Calculations on a Ga atom (neighbours O at 1.84, 1.85 and 1.89 Å; nearest metal Zn at 2.93 Å; 1.84 Å from the defect) with the most spin in its sphere at an O vacancy (charge +1; the missing O was bonded to 1 Ga and 2 Zn; nearest metals Ga at 1.8 Å, Zn at 2.0 Å, Zn at 2.7 Å, Zn at 2.8 Å and Zn at 2.8 Å) in Ga-Zn-O in the amorphous phase (Ga:Zn at. ratio 1:5) with r2SCAN (remark: not checked against measurements; a learned potential made the glass; this method's Ga and In couplings were 30 to 70% too small in two measured radicals; the isotropic part lacks core polarization; this form is never the stable one in HSE06) yield an a_iso for ⁶⁹Ga of 1835 MHz, a ⁶⁹Ga principal hyperfine coupling (smallest in magnitude) of 1769 MHz, a principal value of A(⁶⁹Ga) with the second-largest magnitude of 1771 MHz and a ⁶⁹Ga hyperfine coupling A_zz (largest-magnitude principal value) of 1965 MHz. With HSE06 on r2SCAN geometries, we obtain for a Ga atom (neighbours O at 1.86, 1.89 and 1.91 Å; nearest metal Zn at 2.80 Å; 2.72 Å from the defect) with the most spin in its sphere at an O vacancy holding one H (charge 0; as H on metal; the missing O was bonded to 2 Ga and 1 Zn; nearest metals Zn at 1.9 Å, Ga at 2.0 Å, Ga at 2.5 Å, Ga at 2.7 Å and Ga at 3.2 Å) in Ga-Zn-O in the amorphous phase (Ga:Zn at. ratio 2:1) (remark: not checked against measurements; a learned potential made the glass; this method's Ga and In couplings were 30 to 70% too small in two measured radicals; the isotropic part lacks core polarization; this form is never the stable one in HSE06) an a_iso for ⁶⁹Ga of 3317 MHz, a ⁶⁹Ga principal hyperfine coupling (smallest in magnitude) of 3243 MHz, a principal value of A(⁶⁹Ga) with the second-largest magnitude of 3244 MHz and a ⁶⁹Ga hyperfine coupling A_zz (largest-magnitude principal value) of 3466 MHz. With HSE06 on r2SCAN geometries, we obtain for a Ga atom (neighbours O at 1.90, 1.93, 1.93, 1.98 and 2.02 Å; nearest metal Ga at 2.97 Å; 3.43 Å from the defect) at interstitial H (charge 0; as H on metal; nearest metals Zn at 2.0 Å, Ga at 2.1 Å, Ga at 2.6 Å, Ga at 2.9 Å and Ga at 3.2 Å) in amorphous In-Ga-Zn oxide (In:Ga:Zn = 1:4:1) (remark: a learned potential made the glass; this method's Ga and In couplings were 30 to 70% too small in two measured radicals; the isotropic part lacks core polarization; this form is never the stable one in HSE06) an a_iso for ⁶⁹Ga of -13.8 MHz, a ⁶⁹Ga principal hyperfine coupling (smallest in magnitude) of -13.1 MHz, a principal value of A(⁶⁹Ga) with the second-largest magnitude of -13.9 MHz and a ⁶⁹Ga hyperfine coupling A_zz (largest-magnitude principal value) of -14.3 MHz. With r2SCAN, we obtain for a Ga atom (neighbours O at 1.79, 1.83 and 1.88 Å; nearest metal Zn at 3.03 Å; 1.58 Å from the defect) with the most spin in its sphere at an O vacancy (charge +1; the missing O was bonded to 1 Ga and 3 Zn; nearest metals Ga at 1.6 Å, Zn at 2.0 Å, Zn at 2.2 Å, Zn at 2.3 Å and Zn at 3.2 Å) in amorphous Ga-Zn oxide (Ga:Zn = 1:2) (remark: not checked against measurements; a learned potential made the glass; this method's Ga and In couplings were 30 to 70% too small in two measured radicals; the isotropic part lacks core polarization; this form is never the stable one in HSE06) an a_iso for ⁶⁹Ga of 1654 MHz, a ⁶⁹Ga principal hyperfine coupling (smallest in magnitude) of 1582 MHz, a principal value of A(⁶⁹Ga) with the second-largest magnitude of 1584 MHz and a ⁶⁹Ga hyperfine coupling A_zz (largest-magnitude principal value) of 1797 MHz. Calculations on a Ga atom (neighbours O at 1.81, 1.83, 1.85 and 1.86 Å; nearest metal Zn at 2.83 Å; 2.97 Å from the defect) at interstitial H (charge 0; as H on metal; nearest metals Zn at 1.9 Å, Ga at 2.2 Å, Ga at 2.8 Å, Ga at 2.9 Å and Ga at 3.0 Å) in amorphous Ga-Zn oxide (Ga:Zn = 5:1) with r2SCAN (remark: a learned potential made the glass; this method's Ga and In couplings were 30 to 70% too small in two measured radicals; the isotropic part lacks core polarization; this form is never the stable one in HSE06) yield an a_iso for ⁶⁹Ga of -19.5 MHz, a ⁶⁹Ga principal hyperfine coupling (smallest in magnitude) of -18.0 MHz, a principal value of A(⁶⁹Ga) with the second-largest magnitude of -20.0 MHz and a ⁶⁹Ga hyperfine coupling A_zz (largest-magnitude principal value) of -20.4 MHz. Calculations on a Ga atom (neighbours O at 1.86, 1.87, 1.88 and 1.89 Å; nearest metal Ga at 2.98 Å; 3.97 Å from the defect) at an O vacancy holding one H (charge 0; as H on metal; the missing O was bonded to 2 In, 1 Ga and 1 Zn; nearest metals In at 2.0 Å, In at 2.1 Å, In at 2.5 Å, Zn at 2.6 Å and Ga at 3.2 Å) in amorphous mixed oxide of indium, gallium and zinc in the atomic proportions 3:1:1 with r2SCAN (remark: not checked against measurements; a learned potential made the glass; this method's Ga and In couplings were 30 to 70% too small in two measured radicals; the isotropic part lacks core polarization; this form is never the stable one in HSE06) yield an a_iso for ⁶⁹Ga of 47.5 MHz, a ⁶⁹Ga principal hyperfine coupling (smallest in magnitude) of 44.1 MHz, a principal value of A(⁶⁹Ga) with the second-largest magnitude of 44.4 MHz and a ⁶⁹Ga hyperfine coupling A_zz (largest-magnitude principal value) of 54.0 MHz. Calculations on a Ga atom (neighbours O at 1.83, 1.84 and 1.96 Å; nearest metal Zn at 3.01 Å; 1.69 Å from the defect) with the most spin in its sphere at an O vacancy (charge +1; the missing O was bonded to 1 Ga and 2 Zn; nearest metals Ga at 1.7 Å, Zn at 2.0 Å, Zn at 2.1 Å, Zn at 2.9 Å and Zn at 3.8 Å) in Ga-Zn-O in the amorphous phase (Ga:Zn at. ratio 1:1) with r2SCAN (remark: not checked against measurements; a learned potential made the glass; this method's Ga and In couplings were 30 to 70% too small in two measured radicals; the isotropic part lacks core polarization; this form is never the stable one in HSE06) yield an a_iso for ⁶⁹Ga of 2257 MHz, a ⁶⁹Ga principal hyperfine coupling (smallest in magnitude) of 2184 MHz, a principal value of A(⁶⁹Ga) with the second-largest magnitude of 2185 MHz and a ⁶⁹Ga hyperfine coupling A_zz (largest-magnitude principal value) of 2403 MHz. With LAK on r2SCAN geometries, we obtain for a Ga atom (neighbours O at 1.90, 1.90, 1.92, 1.99 and 2.00 Å; nearest metal Ga at 2.84 Å; 3.65 Å from the defect) at an O vacancy (charge +1; the missing O was bonded to 3 Ga; nearest metals Ga at 1.7 Å, Ga at 2.1 Å, Ga at 2.4 Å, Ga at 2.6 Å and Ga at 3.3 Å) in Ga2O3 (amorphous) (remark: not checked against measurements; a learned potential made the glass; the isotropic part lacks core polarization; this form is never the stable one in HSE06) an a_iso for ⁶⁹Ga of 33.6 MHz, a ⁶⁹Ga principal hyperfine coupling (smallest in magnitude) of 31.9 MHz, a principal value of A(⁶⁹Ga) with the second-largest magnitude of 32.2 MHz and a ⁶⁹Ga hyperfine coupling A_zz (largest-magnitude principal value) of 36.8 MHz.